Sr2Pd4In3Bi (P-4m2, No. 115) by DFT-r2SCAN → magnitude of the Bi quadrupole coupling constant 299 MHz, highest-frequency Bi NQR line 49.8 MHz
TiCu2Ga3 (Cmmm, No. 65) by DFT-r2SCAN (remark: metallic, and in good metals electrons carry most of the heat) → B/G 1.96, compressional wave velocity 5.27 km/s, shear-wave speed cs 2.90 km/s, average speed of sound 3.24 km/s, T_Debye 400 K, minimum lattice contribution to the thermal conductivity 1.1 W m-1 K-1
Sc4Te5Se (C2/m, No. 12) by r2SCAN+rVV10 → mean atoms-in-molecules (AIM) basin volume for Sc 11.7 Å^3, mean atoms-in-molecules (AIM) basin volume for Te 41.2 Å^3, mean atoms-in-molecules (AIM) basin volume for Se 31.8 Å^3
Co5SiB2 (I4/mcm, No. 140) by DFT-r2SCAN (remark: metallic, and in good metals electrons carry most of the heat) → B/G 2.40, compressional wave velocity 7.03 km/s, shear-wave speed cs 3.64 km/s, average speed of sound 4.07 km/s, T_Debye 578 K, minimum lattice contribution to the thermal conductivity 1.8 W m-1 K-1
In3Ga4Sn (Pmmn, No. 59) by DFT-r2SCAN → mean atoms-in-molecules (AIM) basin volume for In 25.2 Å^3, mean atoms-in-molecules (AIM) basin volume for Ga 20.5 Å^3, mean atoms-in-molecules (AIM) basin volume for Sn 26.1 Å^3
KTlAg2I4 (I222, No. 23) by DFT-HSE06 → calculated smallest direct gap 3.34 eV, calculated SOC-corrected band gap 2.64 eV, calculated spin-orbit-corrected direct band-gap energy 2.65 eV
ZrCrSi (I4/mmm, No. 139) by DFT-r2SCAN → magnitude of the Cr quadrupole coupling constant 0.509 MHz, highest-frequency Cr NQR line 0.271 MHz, Vzz(Si) 0.57 ×10²¹ V/m², EFG asymmetry parameter η at the Si site 0.00
Pd3AuZn4 (P4/mmm) by DFT-r2SCAN → D(EF) with spin-orbit interaction 0.27 per eV per atom
skutterudite CeOs4As12 by DFT-r2SCAN → Vzz(Ce) 0.00 ×10²¹ V/m², Vzz(As) -14.8 ×10²¹ V/m², EFG asymmetry parameter η at the As site 0.44, magnitude of the As quadrupole coupling constant 111 MHz, highest-frequency As NQR line 57.4 MHz
AcSiS3 (P21/c) by r2SCAN+rVV10 → valence-band hole effective mass at an angle of 2° to the reciprocal axis a* 1.2 m0, effective mass of holes at 2° to the c-axis 1.6 m0, mh* along b 2.2 m0
Ga5Al7 (C2/m) by DFT-r2SCAN → atomic volume 16.5 Å³ per atom
BaMg2Ni (Cmcm) by DFT-r2SCAN → imaginary dielectric function ε2 (interband only) at 3 eV 7.2, imaginary dielectric function ε2 (interband only) at 5 eV 2.6